Simulation summary

| Crystal | Symmetry | Method | Result |
|---|---|---|---|
| tetragonal lanthanum beryllium nitride (La<sub>3</sub>BeN<sub>3</sub>) | P4/mmm, #123 | r2SCAN | volume 17.0 Å³/atom |
| monoclinic Li<sub>4</sub>Sr<sub>4</sub>Sb<sub>3</sub>As | Pm, #6 | HSE06 | calculated band gap 1.31 eV |